Calculated properties

crystal; space group; system; observed; functional; remark; result
Al5P3As2; R3m; (11-20) surface, 7.9 Å film; -; GGA-PBEsol; -; surface energy 0.9 J/m2
Hf2PbBaO6; No. 38; -; -; GGA-PBE; -; calculated band gap 3.6 eV
Au; -; (111)-oriented surface, film 7.1 angstroms in thickness; Au (Fm-3m): mean surface energy = 1.41 J/m² (near melting point); GGA-PBE; -; surface energy 0.7 J/m2
In2PSb; R3m; -; -; PET-OMAD-S (machine-learned potential); -; energy of formation -0.1 eV/atom
ordered NaCl0.5Br0.5; No. 166; -; -; PBE+D4; doubtful: it includes the strain energy of another functional's geometry; energy of formation -1.9 eV/atom
anatase-type ZrO2; -; (001)-oriented surface, film 5.3 angstroms in thickness; -; GGA-PBEsol; -; ionization energy 5.9 eV
TeO2; No. 19; (010)-oriented surface, film 9.9 angstroms in thickness; -; GGA-PBEsol; -; ionization energy 5.6 eV
Ge2Si; P3m1; Sb substituting for Ge (site 3 of 8), 4.17% Sb; -; r²SCAN; -; "lattice constant a 3.961 Å; lattice constant c 19.57 Å; mean distance from the doped site to its 4 nearest neighbours 2.594 Å; change in volume per atom 1.736 %"